First-principles data

* CsRbMg$_2$Sb$_2$ in No. 99: r2SCAN meta-GGA a-axis lattice constant 4.918 Å, length of lattice vector c 8.837 Å